First-principles data

| Formula | Space group | Functional | net magnetization [μB per atom] |
|---|---|---|---|
| AlNbMoO₇ | P1̄ | r2SCAN+rVV10 | 0.00 |